First-principles data

ZrV2Nb2N5 (zirconium vanadium niobium nitride) (Imm2, #44) by PBEsol -> density of states N(E) averaged over approximately EF ± 0.2 eV 0.559 states/eV per atom